{"formula": "monoclinic BeZn2CdSeTe3", "sg": "Pm", "xc": "MACE-MPA-0 (machine-learned potential)", "bulk modulus [GPa]": 49}
{"formula": "tetragonal Cu2CaGeS4", "sg": "I-42m", "xc": "PET-OMAD-S (machine-learned potential)", "bulk modulus [GPa]": 63}
{"formula": "monoclinic RuAl5", "sg": "P2/m", "xc": "DFT (PBEsol)", "bulk modulus [GPa]": 123}
{"formula": "cubic Mo3Co", "sg": "Pm-3n", "xc": "EAM (force field)", "bulk modulus [GPa]": 204}